Computed values

Task: estimate the r²SCAN result for the neutral point defect In$_{\mathrm{Y}}$ (14-fold site) in Y$_6$FeIn$_2$ intermetallic in P$\bar{6}$2m, #189 (vs. pure elements, 27 atoms/cell) (remark: doubtful: it includes the strain energy of another functional's geometry).
Answer: formation energy E$_f$ -0.33 eV